First-principles data

- CsKPb2As2 in P3m1: r2SCAN+rVV10 shifted to the HSE06 gap refractive index extrapolated to infinite wavelength 3.28, optical dielectric constant 10.8, refractive index at 589 nm 3.77, birefringence in the long-wavelength limit 0.437, Δn(589 nm) 1.073, direct absorption onset at α = 1 μm⁻¹ 0.88 eV
- RbIn2UBr6 in No. 146: r2SCAN+U shifted to the HSE06 gap refractive index extrapolated to infinite wavelength 1.89, optical dielectric constant 3.59, refractive index at 589 nm 1.98, birefringence in the long-wavelength limit 0.019, Δn(589 nm) 0.023, Abbe's number 13
- TiP2S6 in No. 84: r2SCAN shifted to the HSE06 gap refractive index extrapolated to infinite wavelength 2.68, optical dielectric constant 7.18, refractive index at 589 nm 3.63, birefringence in the long-wavelength limit 0.384, Δn(589 nm) 1.046, direct absorption onset at α = 1 μm⁻¹ 2.00 eV
- LuTa3O9 in No. 62: r2SCAN shifted to the HSE06 gap refractive index extrapolated to infinite wavelength 2.18, optical dielectric constant 4.77, refractive index at 589 nm 2.24, birefringence in the long-wavelength limit 0.070, Δn(589 nm) 0.081, Abbe's number 32
- PbFe2(SeO3)4 in No. 1: r2SCAN+U shifted to the HSE06 gap refractive index extrapolated to infinite wavelength 2.03, optical dielectric constant 4.10, refractive index at 589 nm 2.10, birefringence in the long-wavelength limit 0.124, Δn(589 nm) 0.137, Abbe's number 18
- Sc2Zr5O13 in No. 146: r2SCAN shifted to the HSE06 gap refractive index extrapolated to infinite wavelength 2.11, optical dielectric constant 4.47, refractive index at 589 nm 2.15, birefringence in the long-wavelength limit 0.005, Δn(589 nm) 0.005, Abbe's number 39
- CuFeRh4Se8 in F-43m: r2SCAN shifted to the HSE06 gap refractive index extrapolated to infinite wavelength 4.50, optical dielectric constant 20.3, refractive index at 589 nm 4.00, direct absorption onset at α = 1 μm⁻¹ 1.05 eV, calculated absorption onset relative to the band gap 0.10 eV, direct absorption onset at α = 10 μm⁻¹ 1.08 eV
- FrRb2Au3 in No. 123: r2SCAN shifted to the HSE06 gap refractive index extrapolated to infinite wavelength 2.50, optical dielectric constant 6.24, refractive index at 589 nm 3.13, birefringence in the long-wavelength limit 0.049, Δn(589 nm) 0.211, direct absorption onset at α = 1 μm⁻¹ 1.94 eV
- CuMg2(PO4)2 in P-1: r2SCAN shifted to the HSE06 gap refractive index extrapolated to infinite wavelength 1.65, optical dielectric constant 2.71, refractive index at 589 nm 1.66, birefringence in the long-wavelength limit 0.101, Δn(589 nm) 0.116, Abbe's number 49
- Cr2F7 in No. 74: r2SCAN+U shifted to the HSE06 gap refractive index extrapolated to infinite wavelength 1.60, optical dielectric constant 2.58, refractive index at 589 nm 1.63, birefringence in the long-wavelength limit 0.163, Δn(589 nm) 0.184, Abbe's number 27
- SrRuO4 in No. 88: r2SCAN shifted to the HSE06 gap refractive index extrapolated to infinite wavelength 2.17, optical dielectric constant 4.69, refractive index at 589 nm 2.33, birefringence in the long-wavelength limit 0.066, Δn(589 nm) 0.102, direct absorption onset at α = 1 μm⁻¹ 2.46 eV
- Ra2Fe2O5 in P4/mmm: r2SCAN+U shifted to the HSE06 gap refractive index extrapolated to infinite wavelength 2.18, optical dielectric constant 4.74, refractive index at 589 nm 2.28, birefringence in the long-wavelength limit 0.109, Δn(589 nm) 0.151, direct absorption onset at α = 1 μm⁻¹ 3.40 eV
- RbPtO2 in No. 63: r2SCAN shifted to the HSE06 gap refractive index extrapolated to infinite wavelength 2.57, optical dielectric constant 6.61, birefringence in the long-wavelength limit 1.969, Δn(589 nm) 0.653, direct absorption onset at α = 1 μm⁻¹ 1.67 eV, calculated absorption onset relative to the band gap 0.01 eV
- LaMnSbO6 in No. 149: r2SCAN+U shifted to the HSE06 gap refractive index extrapolated to infinite wavelength 2.05, optical dielectric constant 4.20, refractive index at 589 nm 2.11, birefringence in the long-wavelength limit 0.068, Δn(589 nm) 0.080, Abbe's number 24
- InV(PO4)2 in No. 12: r2SCAN+U shifted to the HSE06 gap refractive index extrapolated to infinite wavelength 1.76, optical dielectric constant 3.09, refractive index at 589 nm 1.78, birefringence in the long-wavelength limit 0.107, Δn(589 nm) 0.120, Abbe's number 47
- Rb3NpF6 in C2: r2SCAN shifted to the HSE06 gap refractive index extrapolated to infinite wavelength 1.46, optical dielectric constant 2.14, refractive index at 589 nm 1.48, birefringence in the long-wavelength limit 0.018, Δn(589 nm) 0.023, direct absorption onset at α = 1 μm⁻¹ 4.41 eV